Q: What does r²SCAN+rVV10 give for Tl4Nd3TmS8 (thallium neodymium thulium sulfide) [R-3m, #166]?
A: The effective mass of electrons is 0.91 m_0.

Q: What does r²SCAN+rVV10 give for C7H7NO6Zn [C2/c, #15]?
A: The effective mass of electrons is 3.80 m_0.